Simulation summary

wurtzite boron monophosphide (P6$_{3}$mc)
functional: PBEsol on HSE06 bands + SOC
μ$_{h}$ along c at room temperature: 1639 cm2/V·s
measured: BP (F-43m): hole mobility = 500 cm²/(V s) (300 K, drift mobility, purest material)